Formula & Space group & System & Functional & Remark & Result \\
\hline
InAlP$_{2}$ (P-4m2) with 3.12% C substitution for P (6.8×10²⁰ cm⁻³) & - & atomically ordered alloy, neutral dopants on a regular lattice, r2SCAN cell of the dopant-free crystal, SOC off & TASK on r2SCAN geometries & not checked against measurements & energy of the lowest split conduction-band-edge level in the doped crystal relative to the undoped edge 0.020 eV; spectral weight of the lowest sublevel of the split CBM 50 %; ΔE$_{C}$ on doping, 2nd-lowest sublevel of the split edge 0.065 eV; spectral weight of the second-lowest level formed by splitting of the conduction band edge E$_{c}$ 46 % \\
a-SiO$_{2}$ surface at a coverage of 4.1 F nm⁻² & - & etch step (*O)SiF3 + HF(g) + HF(g) → *OH + HF(g) + SiF4(g) (HF breaking the last Si-O back bond, with a second HF as the proton's relay; once the site has reacted with 2 HF), initial d(Si-F) = 1.56, 1.57, 1.57 Å and d(Si-O) = 1.60 Å at the reacting Si, 1.60 Å bond broken, cell area 1.45 nm² & r2SCAN+rVV10 & one patch of a glass that a learned potential made; one site of one small amorphous model; the surface is metastable, as it has a lower form & newly formed O–H bond distance in the product state 0.97 Å \\
wet-etch scission of the Si-N bond in the silicon oxynitride cluster Si(OSiH$_{3}$)$_{2}$(NH$_{2}$)-NHSiH$_{3}$ by HF plus H$_{3}$PO$_{4}$ & - & 3 more waters included explicitly, 1 mol dm⁻³ etchant with its components already associated, proceeds associatively & ωB97M-V/SMD//B3LYP-D4 & this method missed its lab check; in ωB97M-V/SMD it lies below a neighboring minimum, so is no barrier from that side & Gibbs free energy of TS6 relative to separated reactants (H transfer, 25 °C) -44.6 kJ/mol \\
amorphous 1:3:2 indium-gallium-zinc oxide & - & Ga atom (bonded to 5 O; to 4 O without the defect; 2.92 Å from the defect) at an O vacancy (charge +2; the missing O was bonded to 2 Ga and 1 Zn; nearest metals Ga at 2.0 Å, Zn at 2.2 Å, Ga at 2.2 Å, Ga at 2.9 Å and Ga at 2.9 Å) & HSE06 on r2SCAN geometries & such values missed their lab check; a learned potential made the glass & quadrupole interaction constant C_Q of the ⁷¹Ga nucleus -21.8 MHz \\
CH$_{2}$ adsorbate on ruthenium (0001) with ethylbenzene preadsorbed at an areal density of 1.3 nm⁻² & - & 1.59 nm² cell, PhEt: ethylbenzene & rev-vdW-DF2 & this method missed its lab check on clean surfaces & energy of formation from CH$_{4}$(g) and H$_{2}$(g) 0.45 eV \\
clean Ir(111) surface & - & band of the C-H stretch of CH3 bonded to N (the highest in wavenumber of 3 such; 2 modes per cell) at the reacting site before the step NMe2* + H* → HNMe2 (earlier: HNMe2 dissociates at a bond to H), 1.0 nm² surface cell & rev-vdW-DF2 & such values missed their lab check in r2SCAN+rVV10 & intensity-weighted mean harmonic frequency 2927 1/cm \\
(0001)-oriented wurtzite Al$_{0.67}$Sc$_{0.33}$N between shorted (111)-oriented platinum electrodes & - & 8 cation planes thick, ordered alloy with zigzag chains of the rarer cation, fcc Pt strained to fit the film, abrupt single-domain model, polarized from bottom to top, with one N vacancy in the outermost layer at the top interface, one per 55 Å², neutral cell, planes counted from the interface that the polarization points away from & r2SCAN+rVV10 & not checked against measurements & defect-induced band shift in cation layer 1 with respect to the Fermi level -0.11 eV; defect-induced band shift in cation layer 2 with respect to the Fermi level -0.23 eV; defect-induced band shift in cation layer 3 with respect to the Fermi level -0.37 eV; defect-induced band shift in cation layer 4 with respect to the Fermi level -0.50 eV; defect-induced band shift in cation layer 5 with respect to the Fermi level -0.59 eV; defect-induced band shift in cation layer 6 with respect to the Fermi level -0.67 eV \\
bare Rh(111) surface & - & ordered monolayer of the alcohol C18H38O (R-OH → RO* + ½ H2, R = octadecyl), coverage 5.36 molecules nm⁻², 1 per surface cell & rev-vdW-DF2 & this kind of calculation missed its lab check; such tilts were far too large & θ$_{tilt}$ of the chains (vs surface normal) 6 deg \\
AlN & - & aluminum-site molybdenum, charge -1, spin 2, about C1 symmetry, nucleus: N with 3 Al at 1.82 to 1.84 Å and 1 Mo at 2.18 Å, 2.18 Å from the atom with the most spin & PBEsol on HSE06 geometries & - & isotropic hyperfine parameter A$_{iso}$ of ¹⁴N 1.04 MHz; nitrogen-14 anisotropic hyperfine parameter (A∥ − a)/2 -0.40 MHz; net spin within the atom's Voronoi cell 0.165 electrons \\
β-Si$_{3}$N$_{4}$(0001) at a coverage of 6.0 F nm⁻² plus 6.0 NH nm⁻² & - & ligand transfer F* + SiCl2(CH3)2 → Cl* + SiFCl(CH3)2, which hands Cl to a top Si atom (originally bonded to 3 N and 1 F), 1.50 nm² supercell & transition-state theory on HSE06-D3(BJ)//r2SCAN+rVV10 & r2SCAN+rVV10 missed its lab check on barriers & log10 of the rate per vacant site in s⁻¹ for barrier crossing from the gas phase, 1 Torr and 150 °C -21.5; log10 of the rate per vacant site in s⁻¹ for barrier crossing from the gas phase, 1 Torr and 250 °C -17.4; log10 of the rate per vacant site in s⁻¹ for barrier crossing from the gas phase, 1 Torr and 350 °C -14.6; log10 k$_{ads}$→TS (s⁻¹) at 150 °C, adsorbed state as reactant -15.0; log10 k$_{ads}$→TS (s⁻¹) at 250 °C, adsorbed state as reactant -10.0; log10 k$_{ads}$→TS (s⁻¹) at 350 °C, adsorbed state as reactant -6.6 \\
hydroxylated α-Al$_{2}$O$_{3}$(0001) slab carrying 15.3 bridging OH groups per square nanometer of surface & - & Ta atom (in C12H29N3Ta; bonded to 3 N, and to 3 O of the surface) of the adsorbed product of the step O-H* + Ta(NtBu)(NEt2)3 → O-Ta(NtBu)(NEt2)2* + HNEt2, θ = 0.73 nm⁻² & r2SCAN ΔSCF on r2SCAN+rVV10 geometries & not checked against measurements; the product may have lower forms; less sure for a transition metal in a compound & core-level Ta 4f7/2 binding-energy shift (relative to Ta bonded to 4 N in gaseous Ta(NtBu)(NEt2)3) -0.54 eV; initial-state part of the Ta 4f7/2 shift (relative to Ta bonded to 4 N in gaseous Ta(NtBu)(NEt2)3) 0.16 eV; final-state (screening) part of the Ta 4f7/2 shift (relative to Ta bonded to 4 N in gaseous Ta(NtBu)(NEt2)3) -0.70 eV \\
Si(100)-(2×1) with two H atoms per dimer, one at each end & - & surface Si atom (bonded to 3 Si, and to V of the adsorbate; 0.1 Å above the adsorbate-free surface's top heavy atom) beside the adsorbed product of the step Si-H* + V(NMe2)4 → Si-V(NMe2)3* + HNMe2, θ = 0.85 nm⁻² & r2SCAN on r2SCAN+rVV10 geometries & the product may have lower forms & ground-state Bader charge of Si -0.06 e; Q$_{Bader}$ of Si (final state, incl. core-hole charge) -1.32 e \\
Σ3 (111)[1$\bar{1}$0] symmetric tilt CSL boundary in CsCl-type RhAl with Al substituted by Sn & - & one solute per 0.61 nm² of boundary area & r2SCAN & not checked against measurements; the fracture surfaces are metastable & Rice-Wang change in work of separation per solute atom, solute at its most stable site on either fracture surface (negative if embrittling) -2.10 eV; areal change in separation energy caused by the solute, for the most favorable site on either fracture surface -0.55 J m-2; FS segregation energy of the solute from a substitutional site in bulk RhAl, minimum-energy site on either fracture surface (negative = bound) -2.89 eV \\
tetragonal (P42/nmc) ZrO2 with N on 3.12% of the anion sites and Cl on 3.12% of the anion sites & - & stress-free, Zr32O60N2Cl2 cell & PBEsol & not checked against measurements; the tetragonal cell is distorted, and is tetragonal only on average & pseudocubic lattice parameter, shortest axis 5.115 Å; intermediate pseudocubic lattice parameter 5.128 Å; length of the longest pseudocubic cell edge 5.254 Å \\
AlAs & F$\bar{4}$3m, No. 216 & [11$\bar{2}$] shear on (111) at fixed hydrostatic p = 8 GPa, other σ$_{ij}$ relaxed, σ and ε taken with respect to the unsheared state at p & r2SCAN & - & ΔV/V$_{0}$ at shear strain γ = 1.4% 0.0 %; ΔV/V$_{0}$ at shear strain γ = 3.5% -0.1 %; ΔV/V$_{0}$ at shear strain γ = 7% -0.2 %; ΔV/V$_{0}$ at shear strain γ = 10.5% -0.4 %; ΔV/V$_{0}$ at shear strain γ = 14% -0.7 %; ΔV/V$_{0}$ at shear strain γ = 17.5% -1.1 % \\
interstitial H near the interface of amorphous La2O3 on amorphous SiO2 & - & 4.0 Å into the amorphous La2O3 from interface 1, bonded to 1 La + 1 O at charge +1, bonded to 3 La at charge -1 & HSE06 & one site in one model; a metastable level; includes a wider rearrangement of the stack; the H stays a proton, with its electrons on the stack's own atoms; a charge may be bound only by the small cell; this method missed its lab check & E$_{t}$ − E$_{v}$ (0/-1), a-La$_{2}$O$_{3}$ 2.60 eV; trap level (0/-1) below E$_{C}$ of a-La$_{2}$O$_{3}$ 2.12 eV; E$_{t}$ − E$_{v}$ (0/-1), a-SiO$_{2}$ 4.72 eV; trap level (0/-1) below E$_{C}$ of a-SiO$_{2}$ 2.75 eV \\
β-Ga$_{2}$O$_{3}$ & - & gallium-site magnesium complexed with gallium-site indium, charge state -1, at the Ga site coordinated by 6 O at 1.94–2.07 Å & r2SCAN & such values missed their lab check & initial-state O 1s core-level binding-energy shift relative to the perfect crystal, averaged over 2 atoms 1.4 Å from the defect center -0.86 eV; initial-state shift in O 1s core-electron binding energy (ΔCEBE) from its perfect-crystal value, for a single atom 2.4 Å from the defect center -1.00 eV; initial-state shift in O 1s core-electron binding energy (ΔCEBE) from its perfect-crystal value, for a single atom 2.5 Å from the defect center -0.46 eV; initial-state shift in O 1s core-electron binding energy (ΔCEBE) from its perfect-crystal value, for a single atom 2.6 Å from the defect center -0.80 eV; initial-state shift in O 1s core-electron binding energy (ΔCEBE) from its perfect-crystal value, for a single atom 2.7 Å from the defect center -0.40 eV; initial-state shift in O 1s core-electron binding energy (ΔCEBE) from its perfect-crystal value, for a single atom 3.2 Å from the defect center -1.00 eV \\
tetragonal rutile SnO$_{2}$ & - & tin-site bismuth, total spin moment of 0 μB in the +1 charge state and 1 μB in the 0 charge state & r2SCAN + one-dimensional multiphonon theory with HSE06 coupling & from an extrapolated curve; near or past the s-wave limit, so it only shows fast capture; such values missed their lab check badly, and real capture can be far faster & electron trapping cross-section at room temperature, direct multiphonon mechanism, trap charge +1 before capture 1.8e-13 cm² \\
ordered Mg$_{0.5}$Zn$_{0.5}$Se & P$\bar{4}$m2, No. 115 & zinc-site copper, ordered alloy & r2SCAN+rVV10 & the spin is unsure & number of singly occupied orbitals in the +1 charge state 2; number of singly occupied orbitals in the 0 charge state 1; number of singly occupied orbitals in the -1 charge state 0.0; Cu site-projected magnetic moment inside the PAW augmentation sphere, defect charge +1 0.46 μB; Cu site-projected magnetic moment inside the PAW augmentation sphere, defect charge 0 0.38 μB \\
monoclinic HfO$_{2}$ & - & oxygen vacancy defect complexed with hafnium-site barium, charge +1, spin 1/2, on the O site with 3 Hf at a mean 2.08 Å, about C1 symmetry, nucleus: Hf with 7 O at 2.05 to 2.19 Å, 2.07 Å from the atom with the most spin & r2SCAN on HSE06 geometries & this charge is never the stable one & net spin within the atom's Voronoi cell -0.019 electrons \\
one Sr atom on suspended single-layer 1H-MoS$_{2}$ with one O substituting for S on the upper side & - & at its adsorption site for approach from above, sheet supercell of 81 atoms & HSE06+rVV10 on r2SCAN+rVV10 geometries & the spin state depends on the k-mesh & absolute HOMO level on the vacuum scale, atom side -3.65 eV; lowest unoccupied molecular orbital (LUMO) energy with respect to the vacuum on the atom's side of the sheet -3.16 eV \\
one additional F atom incorporated in an amorphous Ta$_{50}$Si$_{20}$N$_{30}$ matrix & - & in one cell, at the most stable site, with nearby atoms Ta 2.07, Si 2.48, Ta 2.63 Å away & r2SCAN & a learned potential made the glass & Bader effective charge of F -0.81 e; estimated fluorine partial volume v_F 2.6 Å³; largest shift in a host atom's position (one nitrogen atom) 1.21 Å \\
amorphous SiO$_{2}$ with an orthorhombic Hf$_{0.5}$Zr$_{0.5}$O$_{2}$(100) overlayer & - & Hf atom (bonded to 6 O at 1.98 to 2.41 Å and 2 F at 2.09 to 2.35 Å; bonded to the added F; 1.4 Å into the orthorhombic Hf0.5Zr0.5O2 from the interface) at an O vacancy with added 2 F (charge +2; 0.3 Å into the orthorhombic Hf0.5Zr0.5O2 from the interface) in a stack & r2SCAN ΔSCF on HSE06 geometries & atoms' shifts narrowly missed their lab check; one small model of the interface; the alloy is an ordered stand-in; the defect has rebonded away from its first site; the frozen core made Hf's shifts 21% too large in test molecules & Hf 4f core-level binding-energy shift relative to the mean line inside the defect-free orthorhombic Hf$_{0.5}$Zr$_{0.5}$O$_{2}$ 1.32 eV \\
amorphous In-Ga-O with In:Ga = 1:5 & - & O atom (bonded to 3 Ga; 2.35 Å from the defect) at an O vacancy holding one H (charge -1; as H on metal; the missing O was bonded to 1 In and 2 Ga; nearest metals Ga at 1.7 Å, In at 1.8 Å, Ga at 2.2 Å, Ga at 3.2 Å and Ga at 3.3 Å) & r2SCAN & not checked against measurements; a learned potential made the glass; metals trap two of the electrons, and in HSE06 such forms are almost never as stable as charge +1; without the cell's charged background, about 0.2 eV higher per unit of positive charge; with the core hole its sign may differ & ΔE$_{B}$(O 1s, initial state) with respect to the pristine-film O average -0.09 eV; change in the atom's initial-state O 1s binding energy on introducing the defect -0.54 eV \\